[r2SCAN] CoNiIrGa in F-43m: reflectance at 450 nm = 44 %, reflectance at 550 nm = 54 %, reflectance at 633 nm = 65 %, reflectance at 650 nm = 66 %
[r²SCAN+U] monoclinic Ta2FeBa3O9 in C2/m, No. 12: T_MFA = 4.4 K, paramagnetic Curie temperature θ_p = -5.6 K
[r2SCAN] monoclinic Mo2GaCuO8 in C2/c, No. 15: EFG tensor eigenvalue V_zz for Cu = -0.91 ×10²¹ V/m², Cu-site field-gradient asymmetry parameter = 0.33, magnitude of the Cu quadrupole coupling constant = 4.82 MHz, frequency of the uppermost Cu NQR line = 2.45 MHz, EFG tensor eigenvalue V_zz for Ga = 2.49 ×10²¹ V/m², Ga-site field-gradient asymmetry parameter = 0.67
[r²SCAN shifted to the HSE06 gap] Ba3Sr(C2O4)4 in P1: direct absorption onset at α = 1 μm⁻¹ = 5.19 eV, calculated absorption threshold measured from the band-gap energy = 0.17 eV, direct absorption onset at α = 10 μm⁻¹ = 6.31 eV, direct-transition absorption coefficient α(589 nm) = 0.00 per μm, limiting efficiency of a 0.5-micrometre-thick solar cell based on the direct absorption spectrum = 0.0 %
[r2SCAN] TiCu4Sn in F-43m: crystallographic density D_x = 8.30 g/cm³
[r2SCAN] orthorhombic Sn3Ti13 in Amm2, No. 38: volume = 17.9 Å³ per atom
[r2SCAN] monoclinic NpCa5N5 in C2/m, No. 12: m_e* (DOS) = 6.6 m₀, electron effective density of states (Nc) at 300 K = 4.3e+20 cm^-3, energy offset of the next same-spin conduction band = 0.02 eV, effective hole mass = 7.6 m₀, density-of-states mass m_d* for holes = 11 m₀, valence band effective density of states N_v at 300 K = 9.4e+20 cm^-3
[r2SCAN] rhombohedral Mo3V3Ge2 in R32, No. 155: ⟨V_Bader⟩(V) = 10.5 Å³, ⟨V_Bader⟩(Mo) = 16.1 Å³, ⟨V_Bader⟩(Ge) = 16.4 Å³